Calculated properties

SnCo₂V (space group Fm3̄m), point defect Pb_Sn, 1 in every 8 substituted
functional: DFT-PBE
electronic density of states near the Fermi level (within about 0.4 eV): 0.862 states/eV per atom
total magnetization of the cell: 24 Bohr magnetons
largest atomic spin magnetic moment: 1.057 Bohr magnetons

CdZnSiO4 (space group I212121), neutral Cd-on-Si antisite, 28-atom cell, from the pure elements
functional: DFT-PBEsol
formation enthalpy: 10.01 eV

AlP (space group Pa3̄), point defect V_P⁰, Al-rich case, periodic cell with 32 atoms
functional: PET-OMat-S+D3(BJ) (machine-learned potential)
formation enthalpy: 2.27 eV

Ag₂Mg (space group C2/m)
functional: DFT-PBE
mean atomic volume: 18.4 A^3/atom